| Formula | Space group | System | Functional | Remark | net spin magnetization integrated over the cell [Bohr magnetons] | Maximum spin magnetic moment on a single atom [Bohr magnetons] |
|---|---|---|---|---|---|---|
| SrMgSi | Pnma | Sc on the Sr site (Sc_{Sr}), 1 in every 16 substituted | r²SCAN+rVV10 | doubtful | 0.499 | 0.122 |